Simulation summary

When Al5Co (space group P-3m1) is calculated with r²SCAN, the average volume per atom is 14.6 Å³/atom.